DFT results

1. orthorhombic Ca₃Al₂Sn₃ (Pnma): r2SCAN electronic DOS at the Fermi energy 0.056 per eV per atom
2. monoclinic Ba₂Sn₃Bi₂ (C2/m): r2SCAN+rVV10 electric field gradient V_zz at Ba -4.47 ×10²¹ V/m², Ba-site field-gradient asymmetry parameter 0.10, magnitude of the Ba quadrupole coupling constant 25.5 MHz, highest-frequency Ba NQR line 12.8 MHz, electric field gradient V_zz at Bi -60.5 ×10²¹ V/m², Bi-site field-gradient asymmetry parameter 0.95
3. tetragonal Rh₅Ir₄Cu (P4/mmm): r2SCAN DOS at E_F with SOC 1.05 per eV per atom, cohesive energy with SOC 5.58 eV per atom
4. Pd3Au4Zn2 (Immm): r2SCAN mean ε2 over 800–2500 nm (interband only, no Drude term) 23
5. tetragonal Mg₄ZrPt₁₅ (P4/mmm): r2SCAN mean ε2 over 800–2500 nm (interband only, no Drude term) 41
6. La2MnIn8 (P4/mmm): r2SCAN magnetization M 0.0 μB per atom
7. hexagonal Ca₂YZn₆ (P6/mmm): r2SCAN computed energy gap 0.0 eV
8. monoclinic Cs₃Ho₂YS₆ (C2/m): r2SCAN+rVV10 a-axis electron effective mass 0.44 mₑ, m_e*[010] 0.44 mₑ, conduction-band effective mass normal to the (001) plane 0.56 mₑ